{"compound": "monoclinic ordered Ga0.125Al0.875N", "space_group": "Cm, No. 8", "system": "P-for-Ga substitution, alloy with an ordered atomic arrangement", "method": "HSE", "minimum P–N interatomic distance in charge state -2 [angstrom]": 1.82, "Δr(P) from the lattice site, q = -2 [angstrom]": 0.58}